DFT results

Within DFT (PBEsol), In2NSb in R3m, #160 is found to have a near-Fermi-level density of states (DOS, window half-width ≈ 0.2 eV) of 0.380 states/eV per atom and a mean Fermi velocity ⟨vF⟩ of 5.006 10⁵ m/s.

ordered In0.75Al0.25Sb0.375As0.625 in R3m, #160 (P = 4 GPa) was studied in r2SCAN meta-GGA, where its volume change equals -6.191 %.

InSnS3 in C2/m, #12 (cell parameters taken from InGeS3) was studied in r2SCAN+D3(BJ), where its orientationally averaged effective hole mass (harmonic average) equals 0.655 m0.

Within DFT (PBEsol), SrBiFeSnO6 in R3 (remark: not the ground state) is found to have a bulk modulus B0 of 137 GPa.